Computed values

Crystal & Symmetry & System & Theory & Remark & Result \\
\hline
Pb3Hg2Se3Te2 & Cm & - & GGA-PBEsol & - & formation energy -0.3 eV per atom \\
V2Pt & Fmmm & - & PET-MAD-S 1.6 (machine-learned potential) & - & isotropic shear modulus μ (Hill approximation) 61.54 GPa; polycrystalline Young's modulus (Hill) 169.1 GPa; Hill-averaged Poisson ratio 0.374; speed of sound (longitudinal, polycrystalline) 5.089 km/s; polycrystalline transverse sound velocity 2.283 km/s; Debye temperature from elastic constants 318.7 K \\
Sc2GaAl2N5 & R3m & - & GGA-PBEsol & - & ε(0) 38 \\
YRhAuIn & Pmmm & - & MACE-MPA-0 (machine-learned potential) & doubtful: it relaxed to a cell whose proportions differ from the given one's by over 8%; without LO-TO splitting & ω_max(Γ) 168 cm^-1 \\
HfZr2N & C2 & - & r2SCAN+SOC & - & average DOS within approximately ±0.4 eV of the Fermi level 0.570 states/eV per atom; Hf3N–Zr3N mixing energy (P6322 endmembers as reference) 1.895 meV atom⁻¹ \\
CsGeAs & P3m1 & - & GGA-PBEsol & - & atomic volume 30 Å³ per atom \\
MnRuRhGe & F-43m & - & WC & doubtful: it includes the strain energy of another functional's geometry & formation energy -0.3 eV per atom \\
MgIn2GeN4 & I-4 & on the lattice of MgGa2GeN4 & DD-r2SCANH & - & calculated energy band gap 3.2 eV \\
NaP3 & I4/mcm & - & r2SCAN meta-GGA & doubtful & ε(0) 19 \\
NaCuHgSnSSe3 & P1 & - & HISS+SOC & - & atomic volume 26 Å³ per atom \\
Rb4SnPbAs4 & I222 & - & r2SCAN+rVV10 & - & formation energy -0.5 eV per atom \\
Ca2SrO3 & P-3m1 & - & r2SCAN meta-GGA & - & calculated energy band gap 3.9 eV \\
RbScTe2 & P-3m1 & - & DFT-LDA & - & average electron effective mass 0.60 m₀ \\
SnTi2Te6 & P-31m & - & rVV10 & - & atomic volume 30 Å³ per atom \\
ScZrZn & P4/nmm & - & r2SCAN meta-GGA & - & ρ_ab (phonon-limited, 300 K) 56.15 μΩ-cm; e-ph resistivity at 300 K (I ∥ c) 117.9 μΩ-cm; electron-phonon interaction constant lambda 0.544; mean free path l_e of conduction electrons at 300 K 2.881 nm \\
Ba2SnI6 & C2/m & - & optB86b-vdW & doubtful: it includes the strain energy of another functional's geometry & formation energy -1.7 eV per atom \\
BaCaCu2Zn2 & P-3m1 & on the lattice of BaCaAg2Zn2 & DFT-LDA & - & average DOS within approximately ±0.2 eV of the Fermi level 0.654 states/eV per atom \\
Cd3GeN & Pm-3m & - & GGA-PBEsol & - & average DOS within approximately ±0.2 eV of the Fermi level 0.473 states/eV per atom; isotropic shear modulus μ (Hill approximation) 12.48 GPa; polycrystalline Young's modulus (Hill) 35.63 GPa; second-order elastic constant C11 101.2 GPa; second-order elastic constant C12 73.17 GPa; second-order elastic constant C44 11.55 GPa \\
Zr2PbGeS6Se2 & Cm & - & rVV10 & - & atomic volume 24 Å³ per atom \\
Sn5SiC2 & R3m & - & PET-OMat-S (machine-learned potential) & - & atomic volume 23 Å³ per atom \\
MgSnO3 & Amm2 & - & MACE-MPA-0 (machine-learned potential) & - & atomic volume 17 Å³ per atom \\
Sr2NiCuAs2 & P-6m2 & on the lattice of Sr2NiCuP2 & r2SCAN meta-GGA & - & mean nearest-neighbor separation 2.592 Å; mean bond length between the As site and its 3 nearest neighbours 2.304 Å \\
HfNbPtSe6 & P3m1 & - & DFT-LDA & - & average DOS within approximately ±0.2 eV of the Fermi level 0.323 states/eV per atom \\
SrHfF6 & Fm-3m & - & RPA@r2SCAN & - & formation energy -4.0 eV per atom \\
Au3Cu5 & Cmmm & +2.4% biaxial strain in the (001) plane & r2SCAN-L & - & atomic volume 14 Å³ per atom \\
Li3H3P2 & Pm & - & r2SCAN+D4 & doubtful & frequency of the lowest Γ-point optical mode (negative values denote imaginary frequencies) -218.0 cm^-1; average high-frequency dielectric constant 4.188; long-wavelength index of refraction (isotropic average) 2.046 \\
Sn5S4Se & I4/mmm & - & TM & doubtful: it includes the strain energy of another functional's geometry & formation energy -0.5 eV per atom \\
GaAl3N2Sb2 & Cmm2 & - & r2SCAN+D3(BJ)+SOC & - & calculated energy band gap 0.0 eV \\
HfZr3C4 & Cmmm & - & r2SCAN+D3(BJ) & - & average DOS within approximately ±0.2 eV of the Fermi level 0.127 states/eV per atom \\
Sr2Al2Si2PN5 & P1 & - & r2SCAN meta-GGA & - & atomic volume 14 Å³ per atom \\
WMoO6 & R3m & at 6 GPa & HSE06 hybrid DFT & - & calculated smallest valence-to-conduction band gap at the same k-point 3.324 eV \\
TiAuGa2 & P4/mmm & - & GGA-PBEsol & - & frequency of the lowest Γ-point optical mode (negative values denote imaginary frequencies) 87.59 cm^-1 \\